Computed values

tetragonal Mg2RuCu (#123) by PET-OMAD-S (machine-learned potential) → formation energy from the elements 0.02 eV atom⁻¹
hcp Ag (#194) by DFT (LDA) → electronic DOS in a window of about ±0.4 eV centered on the Fermi energy 0.282 states/eV per atom, GH 38.29 GPa, E_VRH 104.7 GPa, C11 186.5 GPa, C12 116.3 GPa, C13 87.35 GPa; vs experimental value: Ag (Fm-3m): shear modulus 30.3 GPa (293 K, isotropic aggregate), Young's modulus 82.7 GPa (293 K, isotropic aggregate)
tetragonal Rb2CuAuC4 (#123), 2 + 2 superlattice by DFT (PBEsol) → median of the optical transition energies 4.431 eV
Mn2SSe2, sheet by r2SCAN+rVV10 → lattice parameter a 3.559 Å, average nearest-neighbour interatomic distance 2.504 Å, vertical distance between the top and bottom atoms 5.907 Å
tetragonal BaMg2AuCd (#107) by DFT (PBEsol) → formation energy from the elements -0.40 eV atom⁻¹
tetragonal GdAsO4 (#141) by DFT (PBEsol) → atomic volume 13.5 A^3/atom
orthorhombic Fe2CoAl2Ga2 (#69), 1 + 1 superlattice by PBEsol+DMFT → largest long-lived d-shell local moment in the paramagnetic state 0.282 μB, max. d-shell μ_inst 1.686 μB, effective mass enhancement 1.420
U2AsPS2 (P4/nmm), 1 + 1 superlattice by PET-OMat-S (machine-learned potential) → atomic volume 19.3 A^3/atom
monoclinic TaNb2In (#13), 2 + 2 superlattice by r2SCAN+SOC (remark: doubtful: it includes the strain energy of another functional's geometry) → formation energy from the elements 0.17 eV atom⁻¹
rhombohedral Pd6SnPb (#166), 2 + 2 superlattice by DFT (r2SCAN) (remark: doubtful: the k-mesh, or the interpolation on it, may be too coarse) → electronic DOS in a window of about ±0.4 eV centered on the Fermi energy 0.418 states/eV per atom
Ti2Ta2Ru2Co3Ni3 (R3m), 1 + 1 superlattice by HSEsol → calculated band gap Eg 0.00 eV
monoclinic Co2V2Se3S3 (#6), 1 + 1 superlattice by MACE-MPA-0 (machine-learned potential) → elastic-constant Debye temperature TD 337.4 K